{"formula": "YBr (yttrium monobromide)", "sg": "P-3m1", "case": "atomically thin sheet, 2-layer stack", "xc": "rVV10", "cleaving energy [J/m2]": 0.30}
{"formula": "3R-MoSSe", "case": "atomically thin sheet, 4-layer stack", "xc": "PBE+D3(BJ)", "cleaving energy [J/m2]": 0.65}
{"formula": "InS (indium(II) sulfide)", "sg": "C2/m", "case": "atomically thin sheet, 2-layer stack", "xc": "PBEsol+D3", "cleaving energy [J/m2]": 0.72}
{"formula": "MoReS4", "sg": "Pmmn", "case": "atomically thin sheet, 2-layer stack", "xc": "PBE+D3(BJ)", "cleaving energy [J/m2]": 0.60}
{"formula": "WMoO6", "sg": "Pmn21", "case": "atomically thin sheet, 2-layer stack", "xc": "rev-vdW-DF2", "cleaving energy [J/m2]": 0.30}
{"formula": "Ti4N4Cl3Br", "sg": "Fmm2", "case": "atomically thin sheet, 2-layer stack", "xc": "r2SCAN+D3(BJ)-ATM", "cleaving energy [J/m2]": 0.20}
{"formula": "monoclinic gallium monotelluride", "case": "atomically thin sheet, 2-layer stack", "xc": "PBE+D3(BJ)", "cleaving energy [J/m2]": 0.35}
{"formula": "CdTeMoO6", "sg": "P-421m", "case": "atomically thin sheet, 2-layer stack", "xc": "PBE+D3(BJ)", "cleaving energy [J/m2]": 0.53}
{"formula": "1T-HfSe2", "sg": "P-3m1", "case": "sheet, 4 layers", "xc": "PBE+D3(BJ)", "cleaving energy [J/m2]": 0.46}
{"formula": "MnBi2Te4", "sg": "R-3m", "case": "sheet, 2 layers", "xc": "optB88-vdW", "cleaving energy [J/m2]": 0.33}
{"formula": "SnSb2Se2Te2", "sg": "R3m", "case": "atomically thin sheet, 2-layer stack", "xc": "LDA", "cleaving energy [J/m2]": 0.43}
{"formula": "MgCdCl4", "sg": "C2/m", "case": "atomically thin sheet, 1L", "xc": "PBE+D3(BJ)", "cleaving energy [J/m2]": 0.19}